{"formula": "(1 0 0)-oriented Mg2AgAlS4 surface", "sg": "I-42m", "case": "11.3 Å film", "xc": "PBEsol+D3(BJ)", "electron affinity (EA) [eV]": 4.49}
{"formula": "AgCo4MnTe7Se", "sg": "R3m", "xc": "GGA-PBEsol", "mean density of states in a window of roughly ±0.4 eV centred on EF [states/eV per atom]": 0.436, "spin polarisation near the Fermi level [%]": -4.45, "largest on-site spin moment [Bohr magnetons]": 3.421, "excess enthalpy over a mechanical mixture of F-43m AgCo4MnSe8 and F-43m AgCo4MnTe8 [meV/atom]": 9.035}
{"formula": "(10-10)-oriented VRu3 surface", "sg": "P6_3/mmc", "case": "9.3 Å film", "xc": "r2SCAN+SOC", "vacuum work function [eV]": 4.65}
{"formula": "UAsTe", "sg": "P4/nmm", "case": "selenium incorporated on the tellurium sublattice, 1 in 8", "xc": "PET-OMat-S (machine-learned potential)", "energy of substitution [eV]": -0.67}